An O atom (bonded to 4 In at 2.10 to 2.24 Å) in amorphous multicomponent oxide with In, Ga and Zn cations in a mole ratio of 3:1:2 (pristine, quenched model 4) was studied in LAK on r2SCAN geometries (remark: such values missed their lab check; a learned potential made the glass; the sign means little, as η is near 1), where its quadrupole coupling C_Q of ¹⁷O equals 1.49 MHz.